Simulation summary

r²SCAN gives InHfS2 (space group R-3m) an ε″ (interband, 3 eV) of 9.9 and an ε″ (interband, 5 eV) of 4.3. r²SCAN+U+rVV10 shifted to the HSE06 gap predicts that Cs2Mn3Cl8 (space group C2/m) has a n∞ of 1.68, an optical dielectric constant of 2.83, an index of refraction at 589 nm of 1.71, a long-wavelength refractive-index anisotropy of 0.007, a refractive-index anisotropy at 589 nm of 0.008 and a constringence of 42. r²SCAN predicts that tantalum dihydride (TaH2) (space group Fm-3m) has an ωp of 6.50 eV, a root mean square (RMS) electron velocity on the Fermi surface of 6.08 ×10⁵ m/s and an electrical resistivity times electron MFP of 7.33 ×10⁻¹⁶ Ω m². r²SCAN+U predicts that CrRhTaO6 (space group P42nm) has a Cr local moment of 2.25 Bohr magnetons and a Rh local moment of -0.35 Bohr magnetons.